DFT results

linear response in r2SCAN gives the Ba-Cd compound BaCd (space group No. 221) an electron-phonon coupling λ in r2SCAN of 0.46.

linear response in r2SCAN predicts that potassium osmium oxide (KOs2O6) (space group No. 225) has an electron-phonon coupling λ in r2SCAN of 0.19.

linear response in r2SCAN predicts that platinum mercury silicide (Pt4Hg2Si) (space group No. 123) has an electron-phonon coupling λ in r2SCAN of 0.26.

linear response in r2SCAN predicts that yttrium aluminum silicide (Y2AlSi3) (space group No. 191) has an electron-phonon coupling λ in r2SCAN of 0.69.

linear response in r2SCAN predicts that zirconium nickel antimonide (ZrNiSb) (space group No. 62) has an electron-phonon coupling λ in r2SCAN of 0.29.

linear response in r2SCAN gives the Au-In-Pb compound Au2InPb3 (space group No. 115) an electron-phonon coupling λ in r2SCAN of 0.87.

linear response in r2SCAN predicts that barium platinum antimonide (BaPtSb) (space group No. 187) has an electron-phonon coupling λ in r2SCAN of 0.67.

linear response in r2SCAN gives Y3GaAlSi4 (space group P3m1) an electron-phonon coupling λ in r2SCAN of 0.71.

linear response in r2SCAN predicts that Ra7BaPt (space group I4mm) has an electron-phonon coupling λ in r2SCAN of 0.13.

linear response in r2SCAN predicts that barium cadmium germanide (BaCd2Ge2) (space group No. 139) has an electron-phonon coupling λ in r2SCAN of 0.40.

linear response in r2SCAN gives the Zr-Ti-Tc compound Zr2TiTc2 (space group No. 139) an electron-phonon coupling λ in r2SCAN of 1.66.

linear response in r2SCAN gives B1 zirconium nitride an electron-phonon coupling λ in r2SCAN of 0.84. Experiment gives ZrN (Fm-3m) an electron–phonon coupling constant of 0.67.